Calculations on Mg3MoN4 [Pmn21] (at 300 K) with r²SCAN yield a cubic force at classical thermal amplitudes (% of harmonic) of 15, a 4ph percentage of the scattering rate of heat-carrying modes of 2 and a percentage contribution of tunneling to thermal conductivity of 1.
Calculations on B2CrO6Y [R-3] (at 600 K) with r²SCAN+U yield a cubic force at classical thermal amplitudes (% of harmonic) of 18, a 4ph percentage of the scattering rate of heat-carrying modes of 8 and a percentage contribution of tunneling to thermal conductivity of 8.
With r²SCAN+rVV10, we obtain for ordered Sr0.75Ca0.25Se [Cmmm] (at 300 K) a cubic force at classical thermal amplitudes (% of harmonic) of 18, a 4ph percentage of the scattering rate of heat-carrying modes of 12 and a percentage contribution of tunneling to thermal conductivity of 2.
With r²SCAN, we obtain for CaO13Si3Y4 [P63] (at 300 K) a cubic force at classical thermal amplitudes (% of harmonic) of 14, a 4ph percentage of the scattering rate of heat-carrying modes of 20 and a percentage contribution of tunneling to thermal conductivity of 51.
With r²SCAN+rVV10, we obtain for ordered BaSe0.8S0.2 [Immm] (at 600 K) a cubic force at classical thermal amplitudes (% of harmonic) of 28, a 4ph percentage of the scattering rate of heat-carrying modes of 17 and a percentage contribution of tunneling to thermal conductivity of 10.
Calculations on Cu2Ga2S3Se [C2] (at 600 K) with r²SCAN yield a cubic force at classical thermal amplitudes (% of harmonic) of 29, a 4ph percentage of the scattering rate of heat-carrying modes of 21 and a percentage contribution of tunneling to thermal conductivity of 5.
Calculations on CuMnSe4Zn2 [I-42m] (at 300 K) with r²SCAN yield a cubic force at classical thermal amplitudes (% of harmonic) of 25, a 4ph percentage of the scattering rate of heat-carrying modes of 19 and a percentage contribution of tunneling to thermal conductivity of 1.
With r²SCAN+rVV10, we obtain for CdInSbSe [R3m] (at 300 K) a cubic force at classical thermal amplitudes (% of harmonic) of 21, a 4ph percentage of the scattering rate of heat-carrying modes of 25 and a percentage contribution of tunneling to thermal conductivity of 1.
With r²SCAN, we obtain for AlC3Nb4 [P63/mmc] (at 600 K) a cubic force at classical thermal amplitudes (% of harmonic) of 17, a 4ph percentage of the scattering rate of heat-carrying modes of 28 and a percentage contribution of tunneling to thermal conductivity of 1.
With r²SCAN, we obtain for ordered FeSe0.5S1.5 [Pm] (at 300 K) a cubic force at classical thermal amplitudes (% of harmonic) of 10, a 4ph percentage of the scattering rate of heat-carrying modes of 5 and a percentage contribution of tunneling to thermal conductivity of 0.00.
Calculations on Mg3N4W [Pmn21] (at 600 K) with r²SCAN yield a cubic force at classical thermal amplitudes (% of harmonic) of 21, a 4ph percentage of the scattering rate of heat-carrying modes of 5 and a percentage contribution of tunneling to thermal conductivity of 3.
With r²SCAN+U, we obtain for ZnMnO3 [R-3] (at 600 K) a cubic force at classical thermal amplitudes (% of harmonic) of 19, a 4ph percentage of the scattering rate of heat-carrying modes of 20 and a percentage contribution of tunneling to thermal conductivity of 10.